Q: What does r2SCAN+rVV10 give for a freestanding (001)-oriented rutile SnO$_2$ (P42/mnm) film 10 cation layers thick (double-sided HF adsorption, 1 per side per 23 Å² cell) (remark: not checked against measurements; sensitive to the arrangement of H)?
A: The layer-resolved ECoN, cation layer 7 from the higher-E$_{vac}$ surface is 6.0, the layer-resolved ECoN, cation layer 8 from the higher-E$_{vac}$ surface is 6.0, the layer-resolved ECoN, cation layer 9 from the higher-E$_{vac}$ surface is 5.9 and the layer-resolved ECoN, cation layer 10 from the higher-E$_{vac}$ surface is 4.8.

Task: estimate the r2SCAN+rVV10 result for a freestanding (110)-oriented monoclinic Hf$_{0.5}$Zr$_{0.5}$O$_2$ (P21/c) thin film with a thickness of 8 cation layers (3 HCl adsorbed on each side of the slab per 38 Å² cell, alternating Hf and Zr cation planes) (remark: not checked against measurements; sensitive to the arrangement of H).
Answer: layer-resolved ECoN, cation layer 7 from the higher-E$_{vac}$ surface 6.7 and layer-resolved ECoN, cation layer 8 from the higher-E$_{vac}$ surface 6.5